An In atom (neighbours O at 2.06, 2.15, 2.20 and 2.25 Å; H at 1.77 Å; nearest metal Zn at 3.03 Å; 1.77 Å from the defect) at an O vacancy with one H 2.6 Å away (charge -1; as H on metal; the missing O was bonded to 2 In and 2 Zn; the metals nearest to the vacant site are Zn at 1.6 Å, In at 1.9 Å, In at 2.1 Å, Zn at 2.5 Å and Zn at 3.5 Å) in a-In–Ga–Zn–O with cation ratio In:Ga:Zn = 2:1:1 was studied in LAK on r²SCAN geometries (remark: such values missed their lab check, which had only other elements; a learned potential made the glass; metals trap two of the electrons, and in HSE06 such forms are almost never as stable as charge +1), where its quadrupole coupling C_Q of ¹¹⁵In equals 242 MHz and its field-gradient asymmetry η equals 0.71. Within HSE06 on r²SCAN geometries, an In atom (bonded to 5 O; 3.59 Å from the defect) at an O vacancy with one H 2.9 Å away (charge -1; as H on metal; the missing O was bonded to 3 In and 1 Zn; the metals nearest to the vacant site are In at 1.9 Å, In at 2.1 Å, Zn at 2.2 Å, In at 2.2 Å and In at 3.6 Å) in a-In–Ga–Zn–O with cation ratio In:Ga:Zn = 4:1:1 (remark: such values missed their lab check, which had only other elements; a learned potential made the glass; it may ionize in a larger cell; metals trap two of the electrons, and in HSE06 such forms are almost never as stable as charge +1) is found to have a quadrupole coupling C_Q of ¹¹⁵In of 95 MHz. An In atom (bonded to 6 O; 3.65 Å from the defect) at an O vacancy holding two H (charge 0; as two H on metals; the missing O was bonded to 2 In and 2 Zn; nearest metals Zn at 2.0 Å, In at 2.1 Å, Zn at 2.5 Å, In at 2.7 Å and In at 3.4 Å) in a-In-Zn-O (cation ratio In:Zn = 1:1) was studied in LAK on r²SCAN geometries (remark: such values missed their lab check, which had only other elements; a learned potential made the glass; the structure isn't a minimum in HSE06), where its quadrupole coupling C_Q of ¹¹⁵In equals 99 MHz. An In atom (bonded to 6 O; 3.69 Å from the defect) at an O vacancy holding one H (charge +1; as H on metal; the missing O was bonded to 1 In, 2 Ga and 1 Zn; nearest metals Ga at 1.8 Å, Zn at 2.1 Å, Ga at 2.3 Å, In at 2.4 Å and Ga at 3.5 Å) in a-In–Ga–Zn–O with cation ratio In:Ga:Zn = 1:4:1 was studied in HSE06 on r²SCAN geometries (remark: such values missed their lab check, which had only other elements; a learned potential made the glass), where its quadrupole coupling C_Q of ¹¹⁵In equals -316 MHz. Within LAK on r²SCAN geometries, an In atom (bonded to 5 O; 2.81 Å from the defect) at interstitial H (charge +1; as a hydroxyl; nearest metals Zn at 2.6 Å, Ga at 2.8 Å, In at 2.8 Å, In at 2.8 Å and Ga at 2.9 Å) in a-In–Ga–Zn–O with cation ratio In:Ga:Zn = 2:1:3 (remark: such values missed their lab check, which had only other elements; a learned potential made the glass; includes a lasting rearrangement of the glass) is found to have a quadrupole coupling C_Q of ¹¹⁵In of 200 MHz. Within r2SCAN, an In atom (with a share of the trapped electrons; neighbours O at 2.13, 2.13 and 2.18 Å; nearest metal Zn at 3.04 Å; 1.7 Å from the defect) at an O vacancy (charge 0; the missing O was bonded to 2 In, 1 Ga and 1 Zn; nearest metals In at 1.7 Å, Ga at 1.8 Å, Zn at 2.2 Å, In at 2.4 Å and In at 3.4 Å) in a-In–Ga–Zn–O with cation ratio In:Ga:Zn = 3:2:1 (remark: such values missed their lab check, which had only other elements; a learned potential made the glass) is found to have a quadrupole coupling C_Q of ¹¹⁵In of 386 MHz and a field-gradient asymmetry η of 0.14. An In atom (bonded to 6 O; to 5 O without the defect; 2.76 Å from the defect) at interstitial H (charge -1; as a hydroxyl; nearest metals In at 2.5 Å, In at 2.5 Å, In at 2.8 Å, In at 3.0 Å and In at 3.3 Å) in a-In-Ga-O (cation ratio In:Ga = 3:1) was studied in r2SCAN (remark: such values missed their lab check, which had only other elements; a learned potential made the glass; it may ionize in a larger cell; metals trap two of the electrons, and in HSE06 such forms are almost never as stable as charge +1; includes a lasting rearrangement of the glass), where its quadrupole coupling C_Q of ¹¹⁵In equals -118 MHz and its field-gradient asymmetry η equals 0.81. Within HSE06 on r²SCAN geometries, an In atom (bonded to 5 O; 2.97 Å from the defect) at interstitial H (charge -1; as H on metal; nearest metals In at 1.8 Å, In at 2.2 Å, In at 2.8 Å, In at 3.0 Å and In at 3.3 Å) in a-In-Zn-O (cation ratio In:Zn = 5:1) (remark: such values missed their lab check, which had only other elements; a learned potential made the glass; the structure isn't a minimum in HSE06; usually not the lowest form at this charge) is found to have a quadrupole coupling C_Q of ¹¹⁵In of 165 MHz. Within LAK on r²SCAN geometries, an In atom (with a share of the trapped electrons; neighbours O at 2.12, 2.13, 2.14 and 2.29 Å; nearest metal Ga at 2.64 Å; 1.69 Å from the defect) at an O vacancy (charge 0; the missing O was bonded to 2 In, 1 Ga and 1 Zn; nearest metals In at 1.7 Å, Ga at 1.8 Å, In at 2.7 Å, Zn at 2.7 Å and Ga at 3.6 Å) in a-In–Ga–Zn–O with cation ratio In:Ga:Zn = 3:1:2 (remark: such values missed their lab check, which had only other elements; a learned potential made the glass) is found to have a quadrupole coupling C_Q of ¹¹⁵In of -176 MHz and a field-gradient asymmetry η of 0.79. An In atom (bonded to 5 O at 2.06 to 2.14 Å) in a-In-Zn-O (cation ratio In:Zn = 2:1) (quenched, defect-free, sample ID 7) was studied in r²SCAN with semicore states (remark: such values missed their lab check, which had only other elements; a learned potential made the glass), where its quadrupole coupling C_Q of ¹¹⁵In equals 167 MHz. Within LAK on r²SCAN geometries, an In atom (bonded to 5 O at 2.06 to 2.19 Å) in a-In–Ga–Zn–O with cation ratio In:Ga:Zn = 2:3:1 (quenched, defect-free, sample ID 3) (remark: such values missed their lab check, which had only other elements; a learned potential made the glass) is found to have a quadrupole coupling C_Q of ¹¹⁵In of -195 MHz. An In atom (bonded to 6 O at 2.07 to 2.24 Å) in amorphous In2O3 (a-In2O3) (quenched, defect-free, sample ID 7) was studied in r²SCAN with semicore states (remark: such values missed their lab check, which had only other elements; a learned potential made the glass), where its quadrupole coupling C_Q of ¹¹⁵In equals 143 MHz. An In atom (bonded to 6 O; 3.62 Å from the defect) at interstitial H (charge +1; as a hydroxyl; nearest metals In at 2.7 Å, In at 2.7 Å, In at 2.7 Å, In at 3.2 Å and In at 3.2 Å) in a-In–Ga–Zn–O with cation ratio In:Ga:Zn = 10:1:1 was studied in HSE06 on r²SCAN geometries (remark: such values missed their lab check, which had only other elements; a learned potential made the glass; the structure isn't a minimum in HSE06), where its quadrupole coupling C_Q of ¹¹⁵In equals -175 MHz. An In atom (bonded to 5 O; 3.36 Å from the defect) at an O vacancy (charge +2; the missing O was bonded to 2 In and 2 Zn; nearest metals Zn at 2.2 Å, In at 2.5 Å, In at 2.6 Å, Zn at 2.7 Å and Zn at 3.1 Å) in a-In-Zn-O (cation ratio In:Zn = 1:2) was studied in r2SCAN (remark: such values missed their lab check, which had only other elements; a learned potential made the glass), where its quadrupole coupling C_Q of ¹¹⁵In equals -138 MHz and its field-gradient asymmetry η equals 0.84. An In atom (bonded to 6 O; 2.55 Å from the defect) at interstitial H (charge +1; as a hydroxyl; nearest metals Ga at 2.4 Å, Ga at 2.5 Å, In at 2.5 Å, Ga at 2.6 Å and In at 2.8 Å) in a-In-Ga-O (cation ratio In:Ga = 1:2) was studied in LAK on r²SCAN geometries (remark: such values missed their lab check, which had only other elements; a learned potential made the glass), where its quadrupole coupling C_Q of ¹¹⁵In equals -218 MHz. An In atom (with a share of the trapped electrons; neighbours O at 2.21, 2.25, 2.31, 2.35 and 2.40 Å; nearest metal In at 2.84 Å; 5.91 Å from the defect) at interstitial H (charge -1; as a hydroxyl; nearest metals In at 2.5 Å, In at 2.6 Å, In at 2.7 Å, Ga at 2.8 Å and Ga at 3.1 Å) in a-In-Ga-O (cation ratio In:Ga = 2:1) was studied in r2SCAN (remark: such values missed their lab check, which had only other elements; a learned potential made the glass; metals trap two of the electrons, and in HSE06 such forms are almost never as stable as charge +1; includes a lasting rearrangement of the glass), where its quadrupole coupling C_Q of ¹¹⁵In equals -229 MHz and its field-gradient asymmetry η equals 0.19. An In atom (bonded to 4 O; to 5 O without the defect; 2.03 Å from the defect) at an O vacancy with one H 3.7 Å away (charge -1; as H on metal; the missing O was bonded to 1 In, 1 Ga and 2 Zn; the metals nearest to the vacant site are Zn at 1.6 Å, In at 2.0 Å, In at 2.2 Å, Zn at 2.3 Å and Ga at 3.0 Å) in a-In–Ga–Zn–O with cation ratio In:Ga:Zn = 4:2:3 was studied in r2SCAN (remark: such values missed their lab check, which had only other elements; a learned potential made the glass; it may ionize in a larger cell; metals trap two of the electrons, and in HSE06 such forms are almost never as stable as charge +1), where its quadrupole coupling C_Q of ¹¹⁵In equals -79 MHz and its field-gradient asymmetry η equals 0.81. Within LAK on r²SCAN geometries, an In atom (bonded to 5 O; 2.86 Å from the defect) at interstitial H (charge +1; as a hydroxyl; nearest metals Zn at 2.2 Å, In at 2.4 Å, In at 2.6 Å, Ga at 2.6 Å and In at 2.9 Å) in a-In–Ga–Zn–O with cation ratio In:Ga:Zn = 3:1:1 (remark: such values missed their lab check, which had only other elements; a learned potential made the glass) is found to have a quadrupole coupling C_Q of ¹¹⁵In of 154 MHz. An In atom (bonded to 6 O; 2.77 Å from the defect) at interstitial H (charge -1; as a hydroxyl; nearest metals In at 2.6 Å, Ga at 2.7 Å, In at 2.8 Å, Ga at 2.8 Å and In at 2.8 Å) in a-In–Ga–Zn–O with cation ratio In:Ga:Zn = 2:2:1 was studied in r2SCAN (remark: such values missed their lab check, which had only other elements; a learned potential made the glass; metals trap two of the electrons, and in HSE06 such forms are almost never as stable as charge +1; includes a lasting rearrangement of the glass), where its quadrupole coupling C_Q of ¹¹⁵In equals -115 MHz and its field-gradient asymmetry η equals 0.74. Within r²SCAN with semicore states, an In atom (bonded to 6 O at 2.13 to 2.36 Å) in a-In-Zn-O (cation ratio In:Zn = 1:3) (quenched, defect-free, sample ID 7) (remark: such values missed their lab check, which had only other elements; a learned potential made the glass) is found to have a quadrupole coupling C_Q of ¹¹⁵In of -114 MHz. Within LAK on r²SCAN geometries, an In atom (bonded to 5 O; 2.63 Å from the defect) at interstitial H (charge +1; as a hydroxyl; nearest metals In at 2.6 Å, Zn at 2.7 Å, In at 2.8 Å, Zn at 2.9 Å and In at 3.0 Å) in a-In–Ga–Zn–O with cation ratio In:Ga:Zn = 1:2:1 (remark: such values missed their lab check, which had only other elements; a learned potential made the glass; the sign means little, as η is near 1) is found to have a quadrupole coupling C_Q of ¹¹⁵In of 217 MHz. Within LAK on r²SCAN geometries, an In atom (bonded to 5 O; 3.60 Å from the defect) at an O vacancy holding one H (charge +1; as H on metal; the missing O was bonded to 4 Zn; nearest metals Zn at 1.9 Å, Zn at 2.0 Å, Zn at 2.1 Å, Zn at 2.1 Å and Zn at 3.5 Å) in a-In-Zn-O (cation ratio In:Zn = 1:5) (remark: such values missed their lab check, which had only other elements; a learned potential made the glass) is found to have a quadrupole coupling C_Q of ¹¹⁵In of -153 MHz. Within r2SCAN, an In atom (with a share of the trapped electrons; neighbours O at 2.08, 2.10, 2.15 and 2.20 Å; nearest metal In at 2.77 Å; 2.77 Å from the defect) at interstitial H (charge -1; as a hydroxyl; nearest metals Ga at 2.5 Å, In at 2.5 Å, In at 2.7 Å, In at 2.7 Å and In at 2.8 Å) in a-In-Ga-O (cation ratio In:Ga = 1:1) (remark: such values missed their lab check, which had only other elements; a learned potential made the glass; it may ionize in a larger cell; metals trap two of the electrons, and in HSE06 such forms are almost never as stable as charge +1; includes a lasting rearrangement of the glass) is found to have a quadrupole coupling C_Q of ¹¹⁵In of -259 MHz and a field-gradient asymmetry η of 0.83. An In atom (with a share of the trapped electrons; neighbours O at 2.16, 2.19, 2.24 and 2.27 Å; nearest metal In at 2.84 Å; 2.75 Å from the defect) at interstitial H (charge -1; as a hydroxyl; nearest metals Zn at 2.5 Å, Zn at 2.6 Å, In at 2.7 Å, In at 2.8 Å and In at 3.1 Å) in amorphous In-Ga-Zn oxide (In:Ga:Zn = 1:3:6) was studied in r2SCAN (remark: such values missed their lab check, which had only other elements; a learned potential made the glass; metals trap two of the electrons, and in HSE06 such forms are almost never as stable as charge +1), where its quadrupole coupling C_Q of ¹¹⁵In equals 322 MHz and its field-gradient asymmetry η equals 0.78. Within r²SCAN with semicore states, an In atom (bonded to 5 O at 2.06 to 2.27 Å) in a-In–Ga–Zn–O with cation ratio In:Ga:Zn = 1:1:4 (quenched, defect-free, sample ID 6) (remark: such values missed their lab check, which had only other elements; a learned potential made the glass) is found to have a quadrupole coupling C_Q of ¹¹⁵In of -316 MHz. An In atom (bonded to 6 O; 3.39 Å from the defect) at interstitial H (charge +1; as a hydroxyl; nearest metals Ga at 2.3 Å, In at 2.5 Å, Zn at 2.5 Å, In at 2.8 Å and In at 3.4 Å) in amorphous InGaZnO4 (a-InGaZnO4) was studied in HSE06 on r²SCAN geometries (remark: such values missed their lab check, which had only other elements; a learned potential made the glass; includes a lasting rearrangement of the glass), where its quadrupole coupling C_Q of ¹¹⁵In equals -249 MHz. An In atom (bonded to 5 O at 2.11 to 2.26 Å) in amorphous In-Ga-Zn oxide (In:Ga:Zn = 2:1:2) (defect-free, quenched sample 5) was studied in r²SCAN with semicore states (remark: such values missed their lab check, which had only other elements; a learned potential made the glass), where its quadrupole coupling C_Q of ¹¹⁵In equals 268 MHz. An In atom (bonded to 5 O at 2.13 to 2.20 Å) in a-In-Ga-O (cation ratio In:Ga = 1:5) (quenched, defect-free, sample ID 8) was studied in r²SCAN with semicore states (remark: such values missed their lab check, which had only other elements; a learned potential made the glass), where its quadrupole coupling C_Q of ¹¹⁵In equals 260 MHz.